Simulation summary

La6As2SbBi3 [C2/m, No. 12], +2% (010) biaxial strain | DFT (PBEsol) | DOS within ~0.4 eV of E_F 0.249 states/eV per atom | strain energy 8.278 meV per atom | mean in-plane stress σ_∥ (positive = tensile) 1.982 GPa
bcc iron [Im-3m, No. 229], parallel spins | AM05 | DOS within ~0.4 eV of E_F 0.937 states/eV per atom | near-E_F spin polarization 38.04 % | largest local spin magnetic moment μ_spin 2.129 μB [lab value: Fe (bcc, Im-3m): ordered moment = 2.2 μB (for Fe, 0 K, neutron diffraction)]
Ag2ScO4 [I41/a, No. 88], -1% (001) biaxial strain | DFT (PBEsol) (remark: doubtful: the average over energy may be far from the value at the Fermi level itself, and can even change the other way) | DOS within ~0.4 eV of E_F 0.499 states/eV per atom
MnTaSe5 [P21/m, No. 11], uniaxial [010] strain of +0.75% | hybrid DFT (HSE06) (remark: not the ground state) | DOS within ~0.4 eV of E_F 0.174 states/eV per atom | near-E_F spin polarization 66.83 % | largest local spin magnetic moment μ_spin 4.078 μB
Al2ZnCu3 [Imma, No. 74], -3.6% (001) biaxial strain | WC | DOS within ~0.4 eV of E_F 0.184 states/eV per atom
La12NiAuIn4 [P-62m] | hybrid DFT (HSE06) | DOS within ~0.4 eV of E_F 0.945 states/eV per atom
Ni9Ir2Cr [P4/mmm, No. 123], in the unit cell of CrFe2Ni9 | OFR2 | DOS within ~0.4 eV of E_F 1.532 states/eV per atom | near-E_F spin polarization 12.70 % | largest local spin magnetic moment μ_spin 2.380 μB
Cu4CaSbAs [Cmmm, No. 65] | SCAN | DOS within ~0.4 eV of E_F 0.225 states/eV per atom
MnLa2KO5 [Immm, No. 71], ↑↑↓ spin order | DFT (r2SCAN) | DOS within ~0.4 eV of E_F 0.182 states/eV per atom | near-E_F spin polarization 39.90 % | largest local spin magnetic moment μ_spin 3.377 μB | energy relative to the ferromagnetically initialized state 74.24 meV per Mn atom
ReTa4Te10 [Cm, No. 8], -1% (001) biaxial strain | rVV10 | DOS within ~0.4 eV of E_F 0.544 states/eV per atom | strain energy 1.515 meV per atom | mean in-plane stress σ_∥ (positive = tensile) -0.846 GPa
TaTi3Si4C8 [R3m], at 2 GPa | DFT (r2SCAN) | DOS within ~0.4 eV of E_F 0.163 states/eV per atom
Mo3Nb2Se10 [Cm, No. 8], at 1 gigapascals | rVV10 (remark: doubtful: the average over energy may be far from the value at the Fermi level itself, and can even change the other way) | DOS within ~0.4 eV of E_F 0.343 states/eV per atom
LaGaBi2 [P6/mmm] | DFT (PBEsol) | DOS within ~0.4 eV of E_F 0.311 states/eV per atom
AlGa5N3As3 [P3m1, No. 156], +2.4% (0001) biaxial strain | DFT (PBEsol) | DOS within ~0.4 eV of E_F 0.116 states/eV per atom | strain energy 10.78 meV per atom | mean in-plane stress σ_∥ (positive = tensile) 4.329 GPa
CuAl2-type CuIn2 [I4/mcm, No. 140] | DFT (r2SCAN) | DOS within ~0.4 eV of E_F 0.353 states/eV per atom
Ni7Co2MoW2 [C2/m, No. 12], under biaxial strain of -4.5% in the (010) plane, other dimensions fixed | DFT (PBEsol) | DOS within ~0.4 eV of E_F 0.931 states/eV per atom | strain energy 100.5 meV per atom | mean in-plane stress σ_∥ (positive = tensile) -34.76 GPa